DFT results

Task: estimate the r2SCAN+rVV10 result for Mo_4 on the α-cristobalite SiO₂(101) surface, surface Cl concentration 4.9 nm⁻² (remark: this method missed its lab check; reactions weren't searched for, so a lower one may exist).
Answer: energy of a form that breaks surface bonds, relative to the lowest intact form -2.25 eV

Q: What does r2SCAN+rVV10 give for adsorbed In cluster of size n = 3 on Si(111) whose top Si atoms each carry one H (remark: this method missed its lab check; reactions weren't searched for, so a lower one may exist)?
A: The energy of a form that breaks surface bonds, relative to the lowest intact form is -0.85 eV.